Within r²SCAN, the neutral O<sub>i</sub> defect in Zr<sub>3</sub>GeO<sub>8</sub> in I-42m (24-atom simulation cell, with respect to the elemental phases) is found to have a ΔE<sub>f</sub> of 2.29 eV.
The neutral V<sub>Cu</sub> defect in BaCu<sub>2</sub>Al<sub>3</sub> in P6/mmm (36-atom simulation cell, with respect to the elemental phases) was studied in PBEsol, where its ΔE<sub>f</sub> equals 0.83 eV.
Within AM05, the neutral O<sub>i</sub> defect in Hf<sub>7</sub>TiC<sub>8</sub> in P4/mmm (32-atom simulation cell, with respect to the elemental phases) (remark: doubtful: it includes the strain energy of another functional's geometry) is found to have a ΔE<sub>f</sub> of 0.45 eV.
The neutral V<sub>Ni</sub> defect in MoNi<sub>3</sub> in Pm-3n (supercell of 32 atoms, under nickel-rich conditions) was studied in TM (remark: doubtful: it includes the strain energy of another functional's geometry), where its ΔE<sub>f</sub> equals 1.74 eV.
Within r2SCAN+D3(BJ)-ATM, the neutral Pd<sub>Zr</sub> defect (site 2 of 2) in ZrPdAs in P6<sub>3</sub>/mmc (36-atom simulation cell, with respect to the elemental phases) (remark: doubtful) is found to have a ΔE<sub>f</sub> of 2.41 eV.
A neutral Te-on-Se antisite (site 3 of 3) in Mg2Zn4Se3Te3 in Cm (36-atom cell, from the pure elements) was studied in PBEsol, where its ΔE<sub>f</sub> equals 0.59 eV.
The neutral Co<sub>Ti</sub> defect in TiTaIr<sub>2</sub>Co<sub>4</sub> in Pmm2 (32-atom simulation cell, with respect to the elemental phases) was studied in PBEsol, where its ΔE<sub>f</sub> equals 2.79 eV.
Within HSE06, the neutral Vac<sub>N</sub> defect in Ta<sub>4</sub>NbVN<sub>6</sub> in P-6 (36-atom simulation cell, with respect to the elemental phases) (remark: doubtful: it includes the strain energy of another functional's geometry) is found to have a ΔE<sub>f</sub> of 2.96 eV.
Within rVV10, a neutral Se vacancy in Pb4S3Se in P2/m (32-atom cell, from the pure elements) is found to have a ΔE<sub>f</sub> of 2.11 eV.
The neutral Te<sub>i</sub> defect in CdHg<sub>4</sub>Te<sub>5</sub> in I-4 (30-atom simulation cell, with respect to the elemental phases) was studied in r²SCAN, where its ΔE<sub>f</sub> equals 1.44 eV.
The neutral Ru<sub>Ge</sub> defect (site 1 of 2) in BaLaRu<sub>2</sub>Ge<sub>2</sub> in P4mm (24-atom simulation cell, with respect to the elemental phases) was studied in PET-OMAD-S (machine-learned potential), where its ΔE<sub>f</sub> equals 2.96 eV.
The neutral V<sub>Cd</sub> defect in CdZnO<sub>2</sub> in I-42d (32-atom simulation cell, with respect to the elemental phases) was studied in r²SCAN, where its ΔE<sub>f</sub> equals 4.94 eV.
Within WC, the neutral Vac<sub>W</sub> defect in VW in Pm-3m (supercell of 32 atoms, under tungsten-rich conditions) (remark: doubtful: it includes the strain energy of another functional's geometry) is found to have a ΔE<sub>f</sub> of 3.98 eV.
A neutral Zn-on-Cu antisite in RuCuZn2 in C2/m (36-atom cell, from the pure elements) was studied in SevenNet-l3i5 (machine-learned potential), where its ΔE<sub>f</sub> equals -0.01 eV.
Within HSE06, the neutral Sr<sub>Ti</sub> defect in Sr<sub>2</sub>TiPd<sub>3</sub>As<sub>4</sub> in P-4m2 (40-atom simulation cell, with respect to the elemental phases) (remark: doubtful: it includes the strain energy of another functional's geometry) is found to have a ΔE<sub>f</sub> of 0.15 eV.
A neutral Ge interstitial in Ge3Si2 in Imm2 (30-atom cell, Ge-rich) was studied in PBEsol (remark: doubtful), where its ΔE<sub>f</sub> equals 3.45 eV.
Within HSE06, the neutral V<sub>Ag</sub> defect (7-fold site) in Sr<sub>7</sub>Pd<sub>2</sub>Ag<sub>2</sub> in Imm2 (33-atom simulation cell, with respect to the elemental phases) (remark: doubtful: it includes the strain energy of another functional's geometry) is found to have a ΔE<sub>f</sub> of 0.48 eV.
Within optB88-vdW, the neutral V<sub>Zr</sub> defect (12-fold site) in Zr<sub>3</sub>Co<sub>4</sub>Ge<sub>2</sub>Si<sub>2</sub> in Immm (33-atom simulation cell, with respect to the elemental phases) (remark: doubtful: it includes the strain energy of another functional's geometry) is found to have a ΔE<sub>f</sub> of 3.88 eV.
A neutral As vacancy in GaAl3P3As in Pm (32-atom cell, from the pure elements) was studied in MACE-MPA-0 (machine-learned potential), where its ΔE<sub>f</sub> equals 2.95 eV.
Within PBEsol, the neutral Vac<sub>Mo</sub> defect in VWMoRu in F-43m (32-atom simulation cell, with respect to the elemental phases) is found to have a ΔE<sub>f</sub> of 2.25 eV.
Within optB88-vdW, the neutral Ta<sub>Hf</sub> defect (next to 2 Se and 4 Te) in Hf<sub>2</sub>TaSe<sub>3</sub>Te<sub>3</sub> in Cm (27-atom simulation cell, with respect to the elemental phases) (remark: doubtful: it includes the strain energy of another functional's geometry) is found to have a ΔE<sub>f</sub> of 1.97 eV.
Within SOGGA11, a neutral Cu-on-In antisite in InCu3O2 in Pccm (24-atom cell, from the pure elements) (remark: doubtful: it includes the strain energy of another functional's geometry) is found to have a ΔE<sub>f</sub> of 0.57 eV.
Within MACE-MPA-0 (machine-learned potential), the neutral Se<sub>i</sub> defect in K<sub>2</sub>B<sub>2</sub>Se<sub>7</sub> in P-1 (44-atom simulation cell, with respect to the elemental phases) is found to have a ΔE<sub>f</sub> of 0.87 eV.
The neutral S<sub>i</sub> defect in Li<sub>2</sub>CoGeS<sub>4</sub> in Pc (32-atom simulation cell, with respect to the elemental phases) was studied in PBEsol, where its ΔE<sub>f</sub> equals 1.00 eV.